Simulation summary

## VSrKO₄ (P2₁2₁2₁, No. 19)
r2SCAN meta-GGA results
bulk over shear modulus: 1.81
longitudinal sound speed: 5.45 km/s
transverse sound speed: 3.07 km/s
mean sound speed: 3.42 km/s
Debye temperature: 409 K
minimum lattice thermal conductivity: 1.0 W/(m K)

## ZnCdCsCl₅ (C2/c, No. 15)
r2SCAN+rVV10 shifted to the HSE06 gap results
onset of direct absorption at 1 per μm: 4.89 eV
calculated onset above band gap: 0.15 eV
onset of direct absorption at 10 per μm: 5.56 eV
direct absorption at 589 nm: 0.00 per μm
efficiency of an ideal solar cell 0.5 μm thick by direct absorption: 0.0 %

## Zr3Fe8Sn (R3m)
r2SCAN meta-GGA results
resistivity times mean free path along worst axis: 37.3 ×10⁻¹⁶ Ω m²
spin polarisation of current: 12 %

## Ga₃RhNi₂ (P4/mmm, No. 123)
r2SCAN meta-GGA results
interband ε2 (3 eV): 11
interband ε2 (5 eV): 9.8

## PbFrI₂Br (P4/mmm, No. 123)
r2SCAN+rVV10 results
energy of formation: -1.23 eV per atom

## Sn₂PdCa₂ (P4/mbm, No. 127)
r2SCAN meta-GGA results
absorption of a small sphere in water (400 to 700 nm): 21 μm²/μm³
absorption of a small sphere in water (700 to 1350 nm): 3.1 μm²/μm³

## Fe₈Ta₃Hf (R3m, No. 160)
r2SCAN meta-GGA results
energy of formation: -0.12 eV per atom

## Rh₄Ca₂Sb₃As (P-4m2, No. 115)
r2SCAN meta-GGA results
volume: 20.5 Å³ per atom